Calculated properties

Mg₄Zn₃O₇ in R3, no. 146 by DSH → calculated widest gap near the Fermi level 5.690 eV, calculated gap between filled and empty levels 5.690 eV
Y₃NiIn₂Ga₃ in P31m, no. 157, Zn atom occupying a Ga lattice site, 1 in 9 by r²SCAN → substitution energy 0.27 eV
ZrTeS₄ in P2/m, no. 10, two-dimensional structure, 4 layers by EV93 → calculated smallest direct gap 1.299 eV
Cs₂BiF₆ in Fm3̄m, no. 225 by GGA-PBEsol → lowest optical phonon at the zone centre (negative if imaginary) -27.81 cm⁻¹
PtCuTe₄ in P2/m, no. 10, Ag atom occupying a Cu lattice site, 1 in 8 by LDA (remark: doubtful: it includes the strain energy of another functional's geometry) → substitution energy 0.09 eV
D022 VAl₃, Li atom occupying a vanadium lattice site, 1 in 9 by HSE (remark: doubtful: it includes the strain energy of another functional's geometry) → substitution energy 1.84 eV
InGa3Se4, neutral In vacancy in a sheet, 32-atom cell by HISS (remark: doubtful) → ionization potential 6.42 eV
Sn₂GeSiO₈ in C2, no. 5 by GGA-PBEsol → mean electron mass 0.46 electron masses
BaCu₂Sb₂ in P4/nmm, no. 129 by r2SCAN+SOC (remark: doubtful: it includes the strain energy of another functional's geometry) → energy of formation -0.55 eV per atom
CaPtGe in P31m, no. 157 by HSE12s → density of states within about 0.4 eV of the Fermi level 0.336 states/eV per atom
Sc₄AgZn₂Al in R3̄m, no. 166, neutral Sc on the Al site, 32-atom cell, from the pure elements by PET-OMat-S (machine-learned potential) → defect formation energy 1.68 eV
In3Al2PAs4 in Imm2 by LDA → calculated smallest direct gap 0.397 eV